| compound | symmetry | system | theory | remark | result |
|---|---|---|---|---|---|
| ordered Cd0.5Zn0.5Se | P3m1, trigonal | - | PBE | without LO-TO splitting | highest phonon wavenumber at q = 0 (without LO–TO splitting) 198 cm-1 |
| ordered Mg0.4Zn0.6S | R3m, rhombohedral | - | PET-MAD-S 1.6+D3(BJ) (machine-learned potential) | - | mean atomic volume 20.5 Å³/atom |
| alpha-Li3AlH6 | - | uniaxial strain ∥ [0001]: +2% | AM05 | - | computed smallest direct gap 3.642 eV |
| Si3GeSn2 | Imm2 | - | PBEsol | - | density of states within about 0.2 eV of the Fermi energy 0.080 states/eV per atom |